HSE06 hybrid DFT predicts that a pair made of B incorporated on the Al sublattice and a N vacancy in wurtzite aluminium nitride in P6₃mc (charge 0, spin 1/2, about Cs symmetry, nucleus: N with 1 B at 1.62 Å and 3 Al at 1.91 to 1.94 Å, 1.62 Å from the atom with the most spin, mean of 2 alike) has a smallest-magnitude principal value of the ¹⁴N hyperfine tensor of 7.48 MHz, a ¹⁴N principal hyperfine coupling constant (middle by magnitude) of 7.60 MHz, an A(¹⁴N) principal value (largest in magnitude) of 12.6 MHz and a core-polarization contribution to the ¹⁴N isotropic hyperfine coupling constant of -0.84 MHz.